Simulation summary

compound  space group  system  method  remark  result
CoNiSi4  R-3m  -2.4% biaxial strain in the (0001) plane, other dimensions held  DFT (PBEsol)  -  density of states within about 0.4 eV of the Fermi level 0.177 states/eV per atom; energy relative to the unstrained cell 21.89 meV/atom; mean in-plane stress, positive in tension -12.00 GPa
CoIrRu  P3m1  -  DFT (PBE)  -  density of states within about 0.4 eV of the Fermi level 1.190 states/eV per atom; largest spin moment on one atom 1.381 μB
Ge3Si6Sn7  Pm  under biaxial strain of -1.5% in the (010) plane  DFT (r2SCAN)  -  density of states within about 0.4 eV of the Fermi level 0.117 states/eV per atom; energy relative to the unstrained cell 5.008 meV/atom; mean in-plane stress, positive in tension -1.847 GPa
Ti2IrNiSi2  P21/m  -  DFT-LDA  doubtful: the average over energy may be far from the value at the Fermi level itself, and can even change the other way  density of states within about 0.4 eV of the Fermi level 0.678 states/eV per atom
Mo3S6Se2V  Pm  -  GFN1-xTB (tight binding)  doubtful: it relaxed to a cell whose proportions differ from the given one's by over 8%  density of states within about 0.4 eV of the Fermi level 0.473 states/eV per atom; shear modulus (Hill average) 19.00 GPa; Young's modulus (Hill average) 50.31 GPa; Poisson's ratio (Hill average) 0.324
CsN12RbW4  F-43m  -  DFT-LDA  doubtful: the average over energy may be far from the value at the Fermi level itself, and can even change the other way  density of states within about 0.4 eV of the Fermi level 0.992 states/eV per atom
BiGaGe3Te6  R3m  (0001) biaxial strain, ε∥ = +2.4%, ε⊥ = 0  vdW-DF-cx  doubtful: the average over energy may be far from the value at the Fermi level itself, and can even change the other way  density of states within about 0.4 eV of the Fermi level 0.372 states/eV per atom
Ni4Pd3  R3m  spin polarisation off  DFT-LDA  doubtful  density of states within about 0.4 eV of the Fermi level 1.948 states/eV per atom
Co9NbTaTi  P4mm  under biaxial strain of -1% in the (001) plane  DFT (PBE)  -  density of states within about 0.4 eV of the Fermi level 1.175 states/eV per atom; energy relative to the unstrained cell 2.910 meV/atom; mean in-plane stress, positive in tension -3.771 GPa
NiWZr  Imma  AFM, alternating (001) planes  DFT (PBE)  -  density of states within about 0.4 eV of the Fermi level 1.229 states/eV per atom; largest spin moment on one atom 0.000 μB; energy relative to the ferromagnetic start 0.85 meV per Ni atom
Mn2Ta  P6_3/mmc  -  DFT (PBE)  -  density of states within about 0.4 eV of the Fermi level 1.314 states/eV per atom; spin polarisation near the Fermi level 1.65 %; largest spin moment on one atom 0.762 μB
Al2FeLa3O9  P4/mmm  -  DFT-LDA  -  density of states within about 0.4 eV of the Fermi level 0.186 states/eV per atom; spin polarisation near the Fermi level -60.41 %
V3PdZn8  P4/mmm  -  DFT (PBE)  not the ground state; doubtful  density of states within about 0.4 eV of the Fermi level 0.626 states/eV per atom; spin polarisation near the Fermi level 17.32 %; largest spin moment on one atom 1.592 μB
Al8TaTi3  Imm2  under biaxial strain of +1% in the (010) plane  vdW-DF-C09  -  density of states within about 0.4 eV of the Fermi level 0.475 states/eV per atom
N6Nb5Ta  P-62m  under biaxial strain of +0.8% in the (0001) plane  revPBE  -  density of states within about 0.4 eV of the Fermi level 0.216 states/eV per atom; energy relative to the unstrained cell 3.004 meV/atom; mean in-plane stress, positive in tension 5.285 GPa
NbSi8Ti3  Pmm2  +2% [100] uniaxial strain, lateral dimensions fixed  DFT (PBEsol)  doubtful: the average over energy may be far from the value at the Fermi level itself, and can even change the other way  density of states within about 0.4 eV of the Fermi level 0.347 states/eV per atom